We ran r2SCAN+rVV10 on r2SCAN geometries on one impact of a neutral 15 eV Ar atom on pristine ruthenium (0001) surface (snapshot at peak force on a projectile launched straight down at a 0 K slab, toward a spot 0.1 Å from the highest Ru atom, on a line 0.10 Å from a top Ru and 1.48 Å from another Ru 2.0 Å below the top) (remark: not checked against measurements; one trajectory, not a mean) and found that its potential energy referenced to the undisturbed surface and a distant projectile is 11.24 eV. When a Hf atom (in C6H16HfN2; bonded to 2 N, and to 2 O of the surface) of the adsorbed product of the step O-Hf(NEtMe)3* + H → O-Hf(NEtMe)2* + HNEtMe (earlier: Hf(NEtMe)4 binds at O-H and loses NEtMe as HNEtMe) on α-cristobalite SiO2(101) with 4.9 single silanols per nm² (coverage 0.61 per nm²) is calculated with PBEsol ΔSCF on r2SCAN+rVV10 geometries (remark: its lab check passed, but had no case like this; its calibration, in a metal, may not carry over; the product may have lower forms; about the mean of a spin-split line; less sure for a transition metal in a compound), the Hf 4f7/2 BE (vs. E_vac of the adsorbate-free surface, one-point calibration to experiment) is 20.71 eV. When the surface reaction Al(C2H5)3Cl* + TiCl3* ⟶ Al(C2H5)2Cl* + Ti(C2H5)Cl3* on the Al-terminated Al3Ti(110) slab is calculated with optB88-vdW//rev-vdW-DF2 (remark: this method puts whole depositions too far uphill), the energy change of the surface reaction, each species adsorbed on its own is -0.54 eV. We ran HSE06 on r2SCAN geometries on an O atom (bonded to 2 Ga and 2 Zn; 3.41 Å from the defect) at an O vacancy holding two H (charge 0; as two H on metals; the missing O was bonded to 2 Ga and 1 Zn; nearest metals Ga at 1.9 Å, Zn at 2.1 Å, Ga at 2.5 Å, Ga at 3.1 Å and Zn at 3.4 Å) in amorphous InGaZnO4 (remark: such values missed their lab check; a learned potential made the glass) and found that its ¹⁷O quadrupolar coupling constant C_Q is 3.27 MHz. When bond scission in Al(CH3)3* to give Al(CH3)2* and CH3* on Al-terminated RuAl(100) with a pre-existing Ru adlayer of 22.3 atoms per nm² (surface cell area 1.07 nm²) is calculated with optB88-vdW//rev-vdW-DF2 (remark: the same calculation in rev-vdW-DF2 missed its lab check on clean surfaces' barriers; the program warned about an electronic state; the layer is metastable; no saddle was found on the path), the peak energy of the proposed reaction pathway with respect to the gaseous reactant is -3.34 eV and the gas-referenced peak energy of the proposed pathway relative to that on the bare surface is -2.78 eV. When the reaction CH2OH* → HCHO* + H* on Si-terminated C49-TiSi2(021) (axes a < c < b) is calculated with rev-vdW-DF2, the O-H separation at the saddle point for the dissociating bond is 1.37 Å, the TS imaginary mode frequency with a frozen slab (absolute value) is 1306 cm^-1, the total net Bader charge of the adsorbed species in the TS geometry is -1.08 e and the ZPE correction to Ea,fwd is -0.21 eV. We ran DFT-PBEsol on the Σ19(116)[1-10] symmetric tilt GB in bcc W (remark: not checked against measurements) and found that its W_sep (work of separation) is 5.76 J m-2. When the Σ29 (423)[11-2] symmetric tilt grain boundary in CsCl-type IrAl is calculated with DFT-r2SCAN (remark: not checked against measurements), the W_sep (work of separation) is 3.37 J m-2.